Sc2Pd3ZnSi4 in P-4m2, on the lattice of Y2Pd3ZnSi4 | PBEsol | B0: 104 GPa
Fe5B2 in Cmmm | SevenNet-0 (machine-learned potential) | B0: 240 GPa
monoclinic Sn7Si2C3 in Cm, No. 8 | MACE-MPA-0 (machine-learned potential) | B0: 80 GPa
tetragonal Ni3Pd3GeSi5 in P4mm, No. 99 | PBEsol | B0: 175 GPa
La2Rh3Ag in R-3m | HSE06 | B0: 123 GPa
RaO in Fm-3m | HSEsol | B0: 75 GPa
tetragonal CoFe3Mn in I4mm, No. 107 | MEAM (force field) | B0: 177 GPa
RuIn2 in I4/mcm, on the lattice of RuSn2 | r²SCAN | B0: 73 GPa
MgLa3N in Pmmm | r²SCAN | B0: 43 GPa
cubic LiCa in Pm-3m, No. 221 | r²SCAN | B0: 17 GPa
tetragonal Rh2MoTaTi2 in P4mm, No. 99 | PET-OMat-S (machine-learned potential) | B0: 169 GPa
rock salt indium(II) telluride | r2SCAN+rVV10 | B0: 49 GPa; vs experimental value: bulk modulus = 69.7 GPa (6-coordinate)
tetragonal PdFe7 in I4/mmm, No. 139 | r²SCAN | B0: 181 GPa
MnCoAl in I4mm | PBEsol | B0: 159 GPa
cubic FeYSr2O6 in Fm-3m, No. 225 | PBEsol | B0: 153 GPa
Cu7Pb in I4/mmm | PBEsol | B0: 132 GPa
LuNi2 Laves phase in Fd-3m | HSE06 | B0: 132 GPa
triclinic Al5NiCu2Co2 in P-1, No. 2 | MACE-MPA-0 (machine-learned potential) | B0: 161 GPa
Ru6HfGe4 in P-6m2 | PBEsol | B0: 230 GPa
YbTaO4 in I41/amd | r²SCAN | B0: 152 GPa
orthorhombic ZrNiCoSi2 in F222, No. 22 | PET-OMat-S (machine-learned potential) | B0: 166 GPa
cubic NiV4InSe8 in F-43m, No. 216 | PET-OMat-S (machine-learned potential) | B0: 54 GPa
rhombohedral Nb2WZr2C5 in R-3m, No. 166 | PET-OMAD-S (machine-learned potential) | B0: 266 GPa
orthorhombic ordered Zn0.5Cd0.5S0.5Se0.25Te0.25 in Aem2, No. 39 | PET-OMat-S (machine-learned potential) | B0: 50 GPa